formula	symmetry	case	method	remark	result
rhombohedral Ti4MnSe8	R-3m	P at the Se position (3-fold site), 1-in-16 replacement	GGA-PBEsol	-	density of states N(E) averaged over approximately E_F ± 0.4 eV 0.491 states/eV per atom; spin polarization near the Fermi level 0.56 %; net spin magnetisation per cell 8.83 Bohr magnetons; largest local magnetic moment (spin contribution) 4.005 Bohr magnetons
rhombohedral CaMg3O8	R-3	-	HSE	-	volumetric mass density 3.265 g cm⁻³; nearest-neighbor distance averaged over all atoms 1.690 Å; unit-cell parameter a 7.022 Å; lattice parameter c 8.609 Å; mean interatomic distance between magnesium and its 6 nearest neighbouring atoms 2.095 Å; mean interatomic distance between calcium and its 6 nearest neighbouring atoms 2.336 Å
Hf5Si3	P63/mcm	Sn substituting for Si, 1 in 18	r²SCAN	-	substitution energy E_sub 1.3 eV
tetragonal Y5PtAu4	P4/mmm	-	HSE	-	density of states N(E) averaged over approximately E_F ± 0.2 eV 0.477 states/eV per atom
2H-vanadium(IV) selenide	P6_3/mmc	-	PBEsol+DMFT	-	long-time d-shell moment in the paramagnet (maximum over sites) 0.655 Bohr magnetons; largest unscreened (instantaneous) d-shell local moment 1.895 Bohr magnetons; quasiparticle mass renormalisation 1.686
monoclinic Sn2Si5	C2/m	-	r2SCAN-L	-	electron band mass 0.33 m_e
monoclinic Nb2Mo4IrAl	Pm	neutral Ir-on-Nb antisite (site 1 of 2), 32-atom cell, chemical potentials of the pure elements	HSE	doubtful: it includes the strain energy of another functional's geometry	defect formation enthalpy ΔH_f -0.2 eV
orthorhombic HfSb2 (hafnium diantimonide)	Pnnm	-	rev-vdW-DF2	-	density of states N(E) averaged over approximately E_F ± 0.4 eV 0.292 states/eV per atom
monoclinic K3TaNb2O9	Pm	neutral missing Nb atom (site 1 of 2), cell size N_atoms = 30	r2SCAN+rVV10	doubtful: the moment doesn't fit the electron count, so bands are partly filled on this k-mesh	net spin magnetisation per cell 4.875 Bohr magnetons; largest local magnetic moment (spin contribution) 1.001 Bohr magnetons
rhombohedral ordered Cd0.2Zn0.8Se0.4Te0.6	R3m	-	GGA-PBEsol	-	heat of formation -0.5 eV atom⁻¹
Ti3Ta2NbRu6	P-3m1	neutral Ta-on-Ru antisite (next to 4 Ta and 4 Ti), 36-atom cell, from the pure elements	GGA-PBEsol	-	defect formation enthalpy ΔH_f 0.3 eV
rhombohedral Ga2NAs	R3m	-	LDA	doubtful	density of states N(E) averaged over approximately E_F ± 0.4 eV 0.122 states/eV per atom